HSE06-D3(BJ)//r2SCAN+rVV10 with a ωB97M-V cluster correction predicts that the etch step (*NH)SiF(CH3)2 + HF(g) + NH3(g) → *NH2 + NH3(g) + SiF2(CH3)2(g) (HF breaking the last Si-N back bond, with NH3 as the proton's relay) on hydroxylated α-cristobalite SiO₂(101) (4.9 OH/nm², single silanols) (cell area 1.63 nm²) (remark: not checked against measurements; a proton is already shared or passed in the adsorbed state) has an energy change on co-adsorbing the two unreacted molecules (negative means bound) of -1.48 eV.